Simulation summary

pristine Cu(111) compared to a-SiO$_2$ with a surface OH density of 4.1 per nm², initial uptake of Hf(NO3)4 after the inhibitor acetylacetone (enol) (100 Pa; a layer with a one-molecule gap in each cell wherever it stays), precursor pressure of 10 Pa | transition-state theory on optB88-vdW//r²SCAN+rVV10 (no better than guessing on published processes) (remark: r2SCAN+rVV10 missed its lab check on sticking probabilities; first steps on ideal surfaces, not a film's selectivity; one patch of a glass that a learned potential made; the limits are for a further step that takes 1 s or no time; the slab has a lower form; this approach missed its lab check on selectivity; uptake on Cu(111) may be too high) | lower limit of log10 r$_{uptake}$(Cu(111)) − log10 r$_{uptake}$(SiO$_2$) at 150 °C 0.0 | log10(uptake rate on Cu(111) / uptake rate on SiO$_2$) at 150 °C, upper limit 1.5